DFT results

Sc2InS (R3m, no. 160) | DFT-PBEsol | electron-phonon resistivity at 300 K 27.4 uOhm cm
HgZn3S2Se2 (Pm, no. 6) | DFT-PBEsol (remark: doubtful) | ε_s 11.7
Mg2BiS (R-3m) | DFT (LDA) | ΔH_f -0.84 eV/atom
Cu3Ga2 (C2/m, no. 12) | WC | mean density of states in a window of roughly ±0.2 eV centred on E_F 0.266 states/eV per atom
hexagonal Sc3In | PBEsol+SOC | mean density of states in a window of roughly ±0.2 eV centred on E_F 1.947 states/eV per atom
HfCo3B (Pm-3m, no. 221) | MACE-MPA-0 (machine-learned potential) | K_0 210 GPa
KGeP (R3m, no. 160) | PET-OMat-S (machine-learned potential) (remark: without LO-TO splitting) | highest phonon wavenumber at q = 0 (without LO–TO splitting) 342 cm⁻¹
Mo2PtRh (I4/mmm, no. 139) | DFT-HSE06 | ΔH_f -0.29 eV/atom
Gd2In2Se5S (Cm) | rVV10 | ⟨d_NN⟩ (Gd site, 6-fold coordination) 2.902 Å
KVBr6 (F-43m, no. 216) | DFT-HSE06 | ΔH_f -1.04 eV/atom
Ca2Rh2Hg (Immm) | optB88-vdW | mean density of states in a window of roughly ±0.2 eV centred on E_F 0.671 states/eV per atom
Ni3In2Au (P6/mmm, no. 191) | AM05 | ΔH_f -0.04 eV/atom